Computed values

When NbWIr6 [P-3m1] is calculated with r2SCAN meta-GGA (remark: doubtful: it includes the strain energy of another functional's geometry), the formation enthalpy is -0.53 eV/atom.
When HfNbS3Te [P3m1] is calculated with HSE06 hybrid DFT (remark: doubtful: it includes the strain energy of another functional's geometry), the formation enthalpy is -1.14 eV/atom.
When HfSn2NbS8 [C2/m] is calculated with PET-OMAD-S (machine-learned potential), the formation enthalpy is -0.83 eV/atom.
We ran GGA-PBEsol on RbTmSe2 [R-3m] and found that its formation enthalpy is -1.56 eV/atom.